Computed values

(100) melilite-type CoGe2O7Sr2 surface, top layer a half-occupied layer of CoO, then O / r2SCAN+U / unoccupied surface-state position below the conduction band edge: 0.40 eV / directionally averaged tensile surface stress: 0.1 N/m
(10-14) S2Sb2Se surface in R-3m, top layer Sb, then S / r2SCAN+rVV10 / unoccupied surface-state position below the conduction band edge: 0.21 eV / directionally averaged tensile surface stress: 0.1 N/m
(110) chalcopyrite As2BeSi surface, top layer As2BeSi, then As2BeSi / DFT (r2SCAN) / unoccupied surface-state position below the conduction band edge: 0.73 eV / directionally averaged tensile surface stress: 0.7 N/m
Ca3Al2O6 (C3A) in I4/mmm, (101)-oriented surface, top layer AlO, then O / DFT (r2SCAN) / unoccupied surface-state position below the conduction band edge: 0.18 eV / directionally averaged tensile surface stress: 3.0 N/m
(010) CdN2Si surface in Pna21, top layer N, then CdSi / DFT (r2SCAN) / unoccupied surface-state position below the conduction band edge: 0.10 eV / directionally averaged tensile surface stress: -0.1 N/m
(11-1) N3WY surface in C2/c, top layer W, then YN / DFT (r2SCAN) / unoccupied surface-state position below the conduction band edge: 2.42 eV / directionally averaged tensile surface stress: 1.3 N/m
BiF3 in Pnma, (001) surface, ending in 2 F over F / DFT (r2SCAN) / unoccupied surface-state position below the conduction band edge: 0.17 eV / directionally averaged tensile surface stress: 0.0 N/m
CuSiF6·4H2O in P21/c, (111) surface, ending in F over 2 H / r2SCAN+rVV10 / unoccupied surface-state position below the conduction band edge: 0.46 eV / directionally averaged tensile surface stress: 0.3 N/m